Computed values

compound; symmetry; system; functional; result
MoSi2As4; P63/mmc; -; r2SCAN+rVV10; "crystal density 5.11 g/cc; decomposition energy ΔE_d (compound minus competing phases) 51 meV atom⁻¹; crystal binding energy relative to isolated atoms 4.15 eV atom⁻¹"
Ta2N; I41/amd; no spin; DFT (r2SCAN); volume 13 Å^3/atom